DFT results

At the hybrid DFT (HSE06) level, S on O's site in β-Ga2O3 [C2/m] (charge +3, spin 1/2, on the O site with 3 Ga at a mean 1.91 Å, about C1 symmetry, nucleus: Ga with 5 O at 1.89 to 2.03 Å and 1 S at 2.51 Å, 2.51 Å from the atom with the most spin) (remark: this charge is never the stable one; the isotropic part lacks core polarization) shows a smallest-magnitude principal value of the ⁶⁹Ga hyperfine tensor of -35.9 MHz, an intermediate-magnitude principal value of the ⁶⁹Ga hyperfine tensor of -48.6 MHz and a largest-magnitude principal value of the ⁶⁹Ga hyperfine tensor of -49.5 MHz.
At the harmonic transition-state theory on r²SCAN+rVV10//rev-vdW-DF2 level, N(CH3)2* dissociation to CH3NCH2* and H* on NiSi(010) with mixed Ni/Si termination (indexed with b < a < c) (remark: the same calculation in rev-vdW-DF2 missed its lab check on barriers; the barrier may be too low, as DFT didn't follow the whole path) shows a log10 kf(200 °C) in s⁻¹ of 7.0, a log10 kf(300 °C) in s⁻¹ of 8.1, a log10 kf(400 °C) in s⁻¹ of 8.8 and a log10(k_rev/s⁻¹) at 300 °C, per site at unit coverages of 1.5.
At the r²SCAN+rVV10 on rescaled rev-vdW-DF2 geometries level, near-surface P migration away from the bulk at stepped Ir(211) (1.4 at./nm² of P, subsurface-to-surface migration between the most stable sites, starting depth up to 2.15 Å) (remark: not checked against measurements; a host atom moved far off its site; metastable, as a structure with a displaced host atom lies lower; the saddle leads to a state with a displaced host atom) shows an Ea (overall, without ZPE) of 0.20 eV.
At the RPBE//rev-vdW-DF2 level, the reaction Ru(Me-amd)2(CO)2* + O* → Ru(CH3NC(CH3)NCH2)(Me-amd)(CO)2* + OH* on Ru(0001) precovered with 5.0 O per nm² (1.59 nm² cell, Me-amd: N,N'-dimethylacetamidinate) shows a transition-state energy relative to the separately adsorbed reactants of 1.50 eV.
At the DD-RSH-CAM level, carbon on the sulfur site (C_S) in Ge4SeS3 [P-1, no. 2] (chemically ordered alloy, 2i site, 3 Ge neighbors, mean bond length 2.43 Å) shows a nearest-neighbor C-Ge distance (charge state -2) of 2.02 Å and an off-center displacement of C (charge state -2) of 0.28 Å.
At the r²SCAN on r²SCAN+rVV10 geometries level, an F atom (in a molecule with no bond to the surface; bonded to Cl; accepting an H bond from O; one of 2 alike) of intact adsorbed ClF3 on OH- and H-passivated Si(100)-2×1 (one of each per dimer, OH lining one side of the row and H the other) (adsorption density 0.85 nm⁻²) (remark: the surface is metastable, as it has a lower form; at best metastable, as a reacted form is lower; less sure, as electrons probably drifted into a level that the hole pulls down) shows a Bader charge on F in the core-hole state, including the charge of the hole of 0.02 e and a Bader electrons gained by the adsorbate upon core-hole creation (overestimates the charge transfer) of 0.34.
At the DFT (r2SCAN) level, H on O's site in alpha-Al2O3 [R-3c] (charge -2, 1 unpaired electron, H relaxed off the site, like an interstitial beside a vacancy) shows a minimum hydrogen–aluminum separation within the combined coordination environment of H and its starting site of 1.63 Å, a stretching constant k(H–Al) for the nearest Al among atoms neighboring H or its starting site of 8.0 eV/Å², a 2nd shortest H–Al distance, counting neighbors of H and of its unrelaxed position of 1.70 Å, a k_stretch(H–Al) for the 2nd nearest Al neighbouring H or its starting site of 4.5 eV/Å², a minimum hydrogen–oxygen separation within the combined coordination environment of H and its starting site of 2.11 Å and a stretching constant k(H–O) for the nearest O among atoms neighboring H or its starting site of 4.0 eV/Å².
According to r²SCAN+rVV10, the band of the torsion of OH bonded to Hf (one mode per cell) at the reacting site before the step O-H* + Ru(EtCp)(dmpd) → O-Ru(EtCp)* + Hdmpd (dmpd = 2,4-dimethylpentadienyl) on hydroxylated monoclinic HfO2(-111) with terminal and bridging OH densities of 2.3 and 2.3 nm⁻² respectively (A_cell = 1.3 nm²) (remark: not checked against measurements) has an IR intensity per cell from the dynamic dipole normal to the surface of 51 km/mol.
At the ωB97M-V//ωB97X-D3(BJ) level, the product complex of the gas-phase ligand exchange Ni(Me-amd)2 + AlH3 → NiH(Me-amd) + AlH2(Me-amd) (singlet; Me-amd: N,N'-dimethylacetamidinate) (remark: not checked against measurements; spin-contaminated) shows a ΔH(298 K) relative to separated reactants of -231.5 kJ/mol.
According to DFT (r2SCAN), diffusion of the pair of substitutional P and a vacancy on Ru sites along the Σ9 (221)[1-10] symmetric tilt grain boundary in CsCl-type RuAl (remark: not checked against measurements; the defect's lowest form includes an antisite, and might come apart) has a segregation energy referenced to the identical defect in bulk RuAl (negative values favor segregation) of -2.66 eV.
According to HSE06 on r²SCAN geometries, a Ga atom (with a share of the trapped electrons; neighbours O at 1.90, 1.92 and 1.92 Å; nearest metal Ga at 2.60 Å; 2.77 Å from the defect) at an O vacancy holding one H (charge -1; as H on metal; the missing O was bonded to 1 In and 2 Ga; nearest metals Ga at 1.8 Å, Ga at 2.0 Å, In at 2.4 Å, Ga at 2.8 Å and In at 3.1 Å) in amorphous InGaO_x (In/Ga = 2/1) (remark: such values missed their lab check; a learned potential made the glass; it may ionize in a larger cell; metals trap two of the electrons, and in HSE06 such forms are almost never as stable as charge +1; the sign means little, as η is near 1) has a ⁷¹Ga quadrupole coupling C_Q (eQV_zz/h) of -16.8 MHz and an asymmetry ηQ of the quadrupole coupling tensor of 0.98.
At the rev-vdW-DF2 level, an atomic H overlayer on Mo(111) (H at a coverage of 15.5 × 10¹⁸ atoms m⁻²) (remark: this method missed its lab check on pure metals) shows an average H binding energy per atom relative to gas-phase ½ H2, negative when exothermic of -0.49 eV.
At the r²SCAN + harmonic transition-state theory level, B_i migration in VSi2 [P6222, no. 180] (in the direction of most rapid transport, [001]) (remark: not checked against measurements; most of the impurity would be trapped at vacancies, so a measured diffusivity would be lower; reaching this path from the most stable site may cost more) shows a log10 diffusivity (m²/s, T = 100 °C) of -38.4, a log10 diffusivity (m²/s, T = 400 °C) of -23.8, a log10 diffusivity (m²/s, T = 800 °C) of -17.1, an activation energy for diffusion from the Arrhenius slope at 400 °C of 2.43 eV and a log10 of the diffusion pre-exponential factor D0 (m²/s) at 400 °C of -5.7.
According to hybrid DFT (HSE06), (V_N + F) near the interface of polar-oriented GaN with overlying Si3N4 (depth 5.1 Å in a-Si3N4 from interface 1 with the Ga face (0001) of GaN) (remark: one site in one model; includes a wider rearrangement of the stack; the carrier is trapped on other atoms nearby; not checked against measurements) has an energy gain on capture of a free F atom (positive if bound) without change of the charge state +2 of 5.09 eV.
According to DFT (PBEsol), (100) cleavage with Sb replacing Fe atoms at the fracture plane in Fe [Im-3m, no. 229] (antimony sheet concentration 3.22/nm², equivalent to 1 in every 4 primitive planar cells, neutral supercell, split at an interlayer distance of 1.39 Å and then relaxed, Sb on the exposed face) has a workfunction (of the face with Sb) of 4.04 eV.
According to r²SCAN molecular dynamics, one impact of a neutral 50 eV Ar atom on reconstructed bare β-Si3N4(0001) (impact at θi = 75°, aimed 1.55 Å off N lying 0.5 Å below the top and 1.64 Å off Si lying 0.9 Å below the top, slab held at 0 K) (remark: one trajectory, not a mean) has an Ar projectile depth at deepest penetration (from the topmost host atom, positive downward) of -0.90 Å, a minimum projectile–N distance along the trajectory of 1.87 Å, a minimum projectile–Si distance along the trajectory of 1.95 Å, a maximum Si recoil energy in the slab of 0.78 eV and a maximum N recoil energy in the slab of 2.62 eV.